Calculated properties

HSE06 on r2SCAN geometries run on amorphous Ga-Zn mixed oxide with a molar Ga-to-Zn ratio of 2:1, Ga atom (bonded to 4 O; 2.46 Å from the defect) at an O vacancy holding two H (charge +2; as one H on metal and a hydroxyl; the missing O was bonded to 3 Ga; nearest metals Ga at 1.6 Å, Ga at 2.0 Å, Ga at 2.7 Å, Ga at 3.4 Å and Ga at 3.4 Å) (remark: such values missed their lab check; a learned potential made the glass; includes a lasting rearrangement of the glass) finished: ⁷¹Ga quadrupolar coupling constant C_Q = 21.7 MHz